Computed values

r²SCAN+rVV10//rev-vdW-DF2 run on SiH2Cl2* → SiHCl2* + H* on Ni/Si-terminated NiSi(111) with 1.9 Me-amd per nm², 1.54 nm² cell, Me-amd: N,N'-dimethylacetamidinate (remark: the same calculation in rev-vdW-DF2 missed its lab check on clean surfaces' barriers; the layer rearranges into a higher form than its reference, and a lower one may exist; the barrier may be too high, as the path starts above the reactants' lowest state; the search may have missed a lower arrangement of the layer; the saddle is mainly another motion than the bond's breaking) finished: reverse reaction barrier with respect to separately adsorbed products = 1.73 eV
rev-vdW-DF2 run on SiH4(ads) → SiH3(ads) + H(ads) on WSi2(112) (tetragonal, Si termination, F precoverage 16.9 nm⁻²), A = 1.24 nm² (remark: this method missed its lab check on clean surfaces' barriers; the surface itself rearranges; the layer rearranges into a lower form than its reference; the layer rearranges into a higher form than its reference, and a lower one may exist; the layer has a lower arrangement that the search missed; may include a further rebuilding of the surface) finished: reverse reaction barrier with respect to separately adsorbed products = 1.49 eV
optB88-vdW//rev-vdW-DF2 run on H2O2* → OOH* + H* on Ir(111) with 2.5 Me-amd per nm², 1.61 nm² cell, Me-amd: N,N'-dimethylacetamidinate (remark: the same calculation in rev-vdW-DF2 missed its lab check on clean surfaces' barriers; an adsorbed state may be short-lived) finished: reverse reaction barrier with respect to separately adsorbed products = 0.58 eV
RPBE//rev-vdW-DF2 run on the reaction H2* + F* → HF* + H* on Rh(111) precovered with 11.9 F per nm², 1.01 nm² cell (remark: an adsorbed state may be short-lived) finished: reverse reaction barrier with respect to separately adsorbed products = 2.03 eV
RPBE//rev-vdW-DF2 run on the reaction HCOOH* → HCO* + OH* on Ru(0001) precovered with 2.0 CH2CHCHCH2 per nm², 1.02 nm² cell (remark: an adsorbed state may be short-lived) finished: reverse reaction barrier with respect to separately adsorbed products = 0.66 eV
optB88-vdW//rev-vdW-DF2 run on surface step AlH(CH3)2(ads) → AlH(CH3)(ads) + CH3(ads) on Al/Ni-terminated NiAl(110) with a preadsorbed Cp coverage of 3.7 nm⁻², A = 1.64 nm² (remark: the same calculation in rev-vdW-DF2 missed its lab check on clean surfaces' barriers; the barrier may be far too high, as the path may not begin at the reactant's lowest pose) finished: reverse reaction barrier with respect to separately adsorbed products = 0.38 eV
r²SCAN+rVV10//rev-vdW-DF2 run on the reaction Si2H6* → SiH3SiH2* + H* on Co/Si-terminated CoSi(100) precovered with 1.3 iPr-amd per nm², 1.56 nm² cell, iPr-amd: N,N'-diisopropylacetamidinate (remark: the same calculation in rev-vdW-DF2 missed its lab check on clean surfaces' barriers; the slab's lower magnetic state isn't used) finished: reverse reaction barrier with respect to separately adsorbed products = 1.22 eV, ETS relative to the gas-phase reactant = -2.13 eV
r²SCAN+rVV10//rev-vdW-DF2 run on Mo((CH3)3CN)2(N(CH3)2)2* → Mo((CH3)3CN)2(CH3NCH2)(N(CH3)2)* + H* on Mo(110) at an B precoverage of 24.0 nm⁻², A = 1.75 nm² (remark: the same calculation in rev-vdW-DF2 missed its lab check on clean surfaces' barriers; the search may have missed a lower arrangement of the layer; the products may have a lower form, or attract) finished: reverse reaction barrier with respect to separately adsorbed products = 0.89 eV
r²SCAN+rVV10//rev-vdW-DF2 run on the reaction SiH3Cl* → SiH3* + Cl* on Si-terminated tetragonal MoSi2(112) precovered with 1.8 C6H6 per nm², 1.65 nm² cell (remark: the same calculation in rev-vdW-DF2 missed its lab check on clean surfaces' barriers; an adsorbed state may be short-lived) finished: reverse reaction barrier with respect to separately adsorbed products = 1.61 eV
RPBE//rev-vdW-DF2 run on surface reaction Ir(CH2CHCH)* ⟶ Ir* + CH2CHCH* over Si-terminated IrSi (011) (b < a < c) bearing 15.3 Si per nm² of precoverage, A = 1.57 nm² (remark: the surface itself rearranges; an adsorbed state may be short-lived; the layer is metastable; the barrier may be too low, as DFT didn't follow the whole path) finished: reverse reaction barrier with respect to separately adsorbed products = 1.04 eV
RPBE//rev-vdW-DF2 run on elementary step *SiH2Cl2 → *SiH2Cl + *Cl on Si-terminated C54-TiSi2(111) in the presence of 1.7 preadsorbed C6H6 per nm², A = 1.82 nm² (remark: the saddle has no imaginary mode on a rigid slab) finished: reverse reaction barrier with respect to separately adsorbed products = 0.55 eV, ETS relative to the gas-phase reactant = 0.49 eV
rev-vdW-DF2 run on AlH(CH3)2* → Al(CH3)2* + H* on F-precovered, Al-terminated Al3Ti(110) (15.0 F/nm²), A = 1.4 nm² (remark: this method missed its lab check on clean surfaces' barriers; the surface itself rearranges; the layer has a lower arrangement that the search missed; the saddle has no imaginary mode on a rigid slab; may include a further rebuilding of the surface) finished: reverse reaction barrier with respect to separately adsorbed products = 1.57 eV